Simulation summary

r²SCAN run on ZnCu4S4Te in I-4 finished: theoretical density = 5.012 g/cm^3, mean nearest-neighbour distance = 2.279 angstrom, lattice parameter along the a axis = 8.422 angstrom, c lattice constant = 5.375 angstrom, average nearest-neighbor distance at the 4-coordinate Cu site = 2.316 angstrom